Computed values

bare (0001)-oriented β-Si$_{3}$N$_{4}$ surface, C atom (bonded to 3 H and N; C-N 1.50 Å; one of 3 alike) of intact adsorbed Hf(NEtMe)4, adsorbate coverage of 0.67 per nm²; PBEsol ΔSCF on r²SCAN+rVV10 geometries (remark: not checked against measurements; the surface is metastable, as it has a lower form; partly dissociated, with a bond stretched by over 18%); core-level C 1s binding-energy shift relative to C bonded to 3 H and N in gaseous Hf(NEtMe)4, a mean over 4 such atoms: 0.35 eV
gaseous BCl2(OiPr), name: dichloro(isopropoxy)borane; binary-encounter-Bethe (BEB) theory on G0W0 levels//ωB97X-D3(BJ) (remark: not checked against measurements); 12 eV total electron ionisation (EI) cross-section: 0.0829 Å²; 15 eV total electron ionisation (EI) cross-section: 1.70 Å²; 20 eV total electron ionisation (EI) cross-section: 5.78 Å²; 30 eV total electron ionisation (EI) cross-section: 11.9 Å²; 50 eV total electron ionisation (EI) cross-section: 17.0 Å²; 70 eV total electron ionisation (EI) cross-section: 18.1 Å²
cubic BN, (H$_\text{i}$ + V$_\text{B}$) complex, charge +1, spin 3/2, about C3v symmetry, nucleus: H with 1 N at 1.03 Å, part of the defect, 2.04 Å from the atom with the most spin; hybrid DFT (HSE06) (remark: a state with opposed spins is lower; not HSE06's ground state); ¹H A-tensor principal component of least magnitude: 6.39 MHz; ¹H principal hyperfine coupling constant (intermediate in magnitude): -7.65 MHz; ¹H A-tensor principal component of greatest magnitude: -7.65 MHz
4H-SiC (P63mc), F on C's site next to Ge on Si's site, in its lowest form at each charge; hybrid DFT (HSE06) (remark: not checked against measurements); thermodynamic transition level ε(+1/0) relative to the valence band maximum at a hydrostatic volumetric strain of -1.5%: 2.914 eV; thermodynamic transition level ε(+1/0) relative to the valence band maximum at a hydrostatic volumetric strain of +1.5%: 2.836 eV; Fermi level above E$_{V}$ at which the stable charge state changes between +1 and 0, with -2% biaxial strain in the (001) plane: 2.743 eV; Fermi level above E$_{V}$ at which the stable charge state changes between +1 and 0, with +2% biaxial strain in the (001) plane: 2.826 eV; thermodynamic transition level (+1/0) relative to the valence band maximum, uniaxial stress along [100] giving -1% strain, energetically preferred orientation: 2.802 eV; thermodynamic transition level (+1/0) relative to the valence band maximum, uniaxial stress along [100] giving +1% strain, energetically preferred orientation: 2.850 eV
reaction Ru(Me-amd)2(CO)2* + O* → Ru(CH3NC(CH3)NCH2)(Me-amd)(CO)2* + OH* on Ru(10-15) precovered with 5.9 O per nm², 1.69 nm² cell, Me-amd: N,N'-dimethylacetamidinate; harmonic transition-state theory on RPBE//rev-vdW-DF2 (remark: the layer rearranges into a higher form than its reference, and a lower one may exist; the search may have missed a lower arrangement of the layer; may be too fast, as any rise to the separated fragments isn't counted); log10 of the forward rate coefficient in s⁻¹ per surface site at 200 °C, for unit coverages of the reactants: -1.2; log10 of the forward rate coefficient in s⁻¹ per surface site at 300 °C, for unit coverages of the reactants: 1.3; log10 of the forward rate coefficient in s⁻¹ per surface site at 400 °C, for unit coverages of the reactants: 3.1
OH on CN/Ir(111) at a precoverage of 6.8 CN/nm², 1.03 nm² surface supercell; RPBE//rev-vdW-DF2 (remark: the same calculation in rev-vdW-DF2 missed its lab check on clean surfaces; the layer rearranges into a higher form than its reference, and a lower one may exist; the search may have missed a lower arrangement of the layer); E$_{f}$ (vs. H$_{2}$O(g), H$_{2}$(g)): 0.77 eV; change in adsorption energy relative to the clean surface (positive = weaker binding): 0.10 eV
amorphous Ga-Zn oxide (Ga:Zn = 2:1), Zn atom (bonded to 4 O; 3.22 Å from the defect) at an O vacancy holding one H (charge -1; as H on metal; the missing O was bonded to 3 Ga; nearest metals Ga at 1.6 Å, Ga at 1.7 Å, Ga at 2.2 Å, Zn at 3.3 Å and Ga at 3.5 Å); DFT (r2SCAN) (remark: not checked against measurements; a learned potential made the glass; metals trap two of the electrons; without the cell's charged background, about 0.2 eV higher per unit of positive charge; with the core hole its sign may differ); initial-state chemical shift of the Zn 1s binding energy from its mean in the defect-free film: -0.29 eV; initial-state ΔBE(Zn 1s) vs. the same atom without the defect: -0.04 eV
Ge, (H$_\text{i}$ + Sn$_\text{Ge}$) complex, expt. lattice, charge state 0, total spin 1/2, point group ≈ C3v; PBEsol on HSE06 geometries (remark: this charge is never the stable one; not a gapped ground state in this method; sensitive to the k-mesh); N↑ − N↓ summed over all Ge atoms: 0.87 electrons; N↑ − N↓ summed over all H atoms: 0.05 electrons; N↑ − N↓ summed over all Sn atoms: 0.08 electrons